{"compound": "first TS on the Si–O cleavage pathway for water attack on the SiO2 model cluster Si(OH)3-OSiH3 in aqueous solution", "system": "6 further explicit waters, in pure water, associative path; at this point: Si-O forms and H transfer", "method": "B3LYP-D4/C-PCM", "Si(central)–O(leaving) bond length [Å]": 1.755, "imaginary-mode frequency νi (magnitude) [cm⁻¹]": 496, "interatomic distance r(Si-O) for the developing bond [Å]": 1.850, "attack angle relative to the bond to the leaving group [deg]": 178}
{"compound": "step in which adsorbed MoCl4 and adsorbed Al react to give adsorbed MoCl3 and adsorbed AlCl on Mo(111)", "method": "r²SCAN+rVV10//rev-vdW-DF2", "remark": "the same calculation in rev-vdW-DF2 missed its lab check; only an estimate, as no saddle converged", "E_act vs. separately adsorbed reactants [eV]": 0.76}
{"compound": "monoclinic O2Zr", "system": "Cl atom occupying an O lattice site, charge -1, on the O site with 3 Zr at 2.05 to 2.16 Å", "method": "r2SCAN", "remark": "such values missed their lab check, which had only other elements", "initial-state Zr 3d ΔBE referenced to the defect-free host (1 atom, distance to defect center 2.4 Å, algebraic minimum over 2 nonequivalent sites at that distance) [eV]": -0.96, "initial-state Zr 3d core-level shift (CLS, binding-energy scale) from pristine bulk for one atom in the shell 2.4 Å from the defect center, higher in value of the shell's 2 site classes [eV]": 0.00, "initial-state Zr 3d core-level shift ΔEB with respect to the perfect crystal for the atom at 2.6 Å from the defect centre [eV]": 0.06, "initial-state Zr 3d core-level shift ΔEB with respect to the perfect crystal for the atom at 3.2 Å from the defect centre [eV]": -0.10, "initial-state Zr 3d core-level shift ΔEB with respect to the perfect crystal for the atom at 3.3 Å from the defect centre [eV]": -0.04, "initial-state Zr 3d core-level shift ΔEB with respect to the perfect crystal for the atom at 3.5 Å from the defect centre [eV]": -0.26}
{"compound": "reaction Mo(PF3)6* → Mo(PF3)5* + PF3* on Si-terminated tetragonal MoSi2(112) precovered with 15.7 Si per nm²", "system": "1.65 nm² cell", "method": "harmonic transition-state theory on optB88-vdW//rev-vdW-DF2", "remark": "the same calculation in rev-vdW-DF2 missed its lab check on clean surfaces' barriers; the surface itself rearranges; the layer rearranges into a lower form than its reference; the search may have missed a lower arrangement of the layer; the layer is metastable", "log10 of the forward rate coefficient in s⁻¹ at 200 °C": 4.0, "log10 of the forward rate coefficient in s⁻¹ at 300 °C": 5.6, "log10 of the forward rate coefficient in s⁻¹ at 400 °C": 6.8, "lg(k_rev/s⁻¹) at 300 °C, site-normalised, unit coverages": -1.7, "log₁₀ of the surface reaction probability per collision from the gas phase at 300 °C": -0.3}
{"compound": "low-density amorphous structure of InGaZnO4 at 5.24 grams per cubic centimetre", "system": "Ga atom (bonded to 5 O; 3.01 Å from the defect) at interstitial H (charge -1; as a hydroxyl; nearest metals In at 2.6 Å, Zn at 2.6 Å, Ga at 3.0 Å, Ga at 3.0 Å and Ga at 3.1 Å)", "method": "HSE06 on r²SCAN geometries", "remark": "such values missed their lab check; a learned potential made the glass; metals trap two of the electrons, and in HSE06 such forms are almost never as stable as charge +1", "gallium-71 quadrupolar coupling C_Q [MHz]": 15.0}
{"compound": "AlFI2(a) → AlFI(a) + I(a) on the Al-terminated (110) face of Al3Ta", "method": "rev-vdW-DF2", "remark": "this method puts whole depositions too far uphill", "energy of reaction with all species adsorbed separately [eV]": 0.48}
{"compound": "the gas-phase silylation InF3 + Si2H6 → In(SiH3)F2 + SiH3F", "method": "ωB97M-V//ωB97X-D3(BJ)", "Eckart tunnelling factor κ at 100 °C for the highest TS": 1, "Eckart tunnelling factor κ at 200 °C for the highest TS": 1, "Eckart tunnelling factor κ at 300 °C for the highest TS": 1, "Eckart tunnelling factor κ at 400 °C for the highest TS": 1}
{"compound": "gas-phase reaction InEt3 + H2O → InEt2(OH) + C2H6", "method": "transition-state theory on ωB97M(2)//PBE0-D3(BJ)", "remark": "not checked against measurements; the barrier from the reactants' complex may be much higher", "common logarithm of the pseudo-unimolecular rate constant in s⁻¹ at 200 °C with the co-reactant at 100 Pa": -1.9, "common logarithm of the pseudo-unimolecular rate constant in s⁻¹ at 300 °C with the co-reactant at 100 Pa": -1.1, "common logarithm of the pseudo-unimolecular rate constant in s⁻¹ at 400 °C with the co-reactant at 100 Pa": -0.6}
{"compound": "Si(111), with one H on each top Si atom", "system": "etch step (*Si)Si(OH)3 + HCl(g) → *SiH + SiCl(OH)3(g) (HCl breaking the last Si-Si back bond), 1.15 nm² cell", "method": "rev-vdW-DF2//r²SCAN+rVV10", "remark": "not checked against measurements", "binding energy of the reactant to the surface (negative if bound) [eV]": -0.37, "overall reaction energy (isolated reactants to isolated products) [eV]": -0.64, "relative energy of the adsorbed product state (separated reactants = 0) [eV]": -0.92, "desorption energy of the gas-phase product [eV]": 0.28}
{"compound": "bare ruthenium(0001)", "system": "reaction Ru(EtCp)2 → C14H17Ru* + H* (by C-H scission; Ru(EtCp)2 = bis(ethylcyclopentadienyl)ruthenium) at a full inhibitor layer of trimethylamine (bound by NMe3 → C3H8N* + ½ H2; 3.2 per nm²), 1.57 nm² cell", "method": "optB88-vdW//r²SCAN+rVV10", "remark": "not checked against measurements", "ΔEr for forming the adsorbed products from the non-interacting reactants [eV]": -0.22}
{"compound": "methylated amorphous SiO2 with 2.8 Si-CH3/nm² and 1.4 OH/nm² (model of SiOCH)", "system": "reaction O-H* + Ru(PhEt)(Et-chd) → O-Ru(PhEt)(Et-chd·H)* (Ru(PhEt)(Et-chd) = (1-ethyl-1,4-cyclohexadiene)(ethylbenzene)ruthenium) at a full inhibitor layer of butylphosphonic acid (bound by BuPO3H2 + OH* → PC4H10O3* + H2O; 0.7 per nm²), 1.45 nm² cell", "method": "rev-vdW-DF2//r²SCAN+rVV10", "remark": "not checked against measurements; one patch of a glass that a learned potential made; the slab may have a lower form", "apparent activation energy relative to the separated reactants [eV]": 1.00, "ΔE‡ (from the adsorbed state) [eV]": 1.85, "ETS(inhibited) − ETS(uninhibited), each at its best site [eV]": 0.45, "ΔEr for forming the adsorbed products from the non-interacting reactants [eV]": 0.14}
{"compound": "gas-phase ion-pair formation e⁻ + Fe(CO)4(SMe2) → Fe(CO)3(SMe2)⁻ + CO⁺ + e⁻", "method": "r²SCAN-D4//ωB97X-D3(BJ)", "remark": "not checked against measurements; the double hybrid and the other functionals disagree", "thermochemical threshold Eth(0 K) [eV]": 13.88}
{"compound": "Ir(211) with adsorbed cyclo-CCHCHCHCH", "method": "rev-vdW-DF2", "d(C_ads–Ir_surf), shortest [Å]": 1.99, "longest C-C bond length in the adsorbate [Å]": 1.49, "d_max(C-H) within the adsorbate [Å]": 1.10}
{"compound": "gas-phase protolysis Ru(C2H5)Cp(CO)2 + CH3CH(CH3)OH → Ru(CH3CH(CH3)O)Cp(CO)2 + C2H6", "method": "PW6B95-D3(BJ)//ωB97X-D3(BJ)", "remark": "the same calculation in ωB97M-V missed its lab check on transition metals' reaction enthalpies", "ΔH of reaction at 298 K [kJ/mol]": 7.4}
{"compound": "AlHF(a) → AlF(a) + H(a) on the Al-terminated (100) face of RuAl", "method": "harmonic transition-state theory on RPBE//rev-vdW-DF2", "log10 of the forward rate coefficient in s⁻¹ at 200 °C": 4.9, "log10 of the forward rate coefficient in s⁻¹ at 300 °C": 6.3, "log10 of the forward rate coefficient in s⁻¹ at 400 °C": 7.3, "lg(k_rev/s⁻¹) at 300 °C, site-normalised, unit coverages": 10.1}
{"compound": "an O vacancy near the interface of amorphous HfO2 on amorphous In2O3", "system": "2.0 Å into the amorphous HfO2 from interface 1, total charge +1, reaction: H in the O vacancy → the vacancy + H on a nearby anion", "method": "r2SCAN", "remark": "one path at one site in one model; the products have a lower arrangement; not checked against measurements", "Ea,rev [eV]": 0.88, "EFS − EIS [eV]": 0.67}